| crystal | system | functional | remark | core-level O 1s binding energy (from the vacuum level of the adsorbate-free surface, calibrated to one measured line) [eV] | core-level O 1s binding-energy shift (relative to the substrate's own line) [eV] |
|---|---|---|---|---|---|
| SiO₂(101) (α-cristobalite, single SiOH: 4.9 nm⁻²) | surface O atom (bonded to Si, and to Mo of the adsorbate; 0.2 Å below the adsorbate-free surface's top heavy atom) beside the adsorbed product of the step O-MoCl4* + H2O → O-MoCl3(OH)* + HCl (earlier: MoCl5 binds at O-H and loses Cl as HCl), coverage 0.61 per nm² | HSE06 ΔSCF on r²SCAN+rVV10 geometries | its lab check passed, but had no case like this; the product may have lower forms | 538.36 | 0.41 |